compound	space group	functional	ρ_calc [g cm⁻³]	formation energy ΔE_cp relative to the most competing phases [meV atom⁻¹]	crystal binding energy relative to isolated atoms [eV per atom]
cubic Ca3ZnTe4	#215	r2SCAN+rVV10	3.67	305	3.57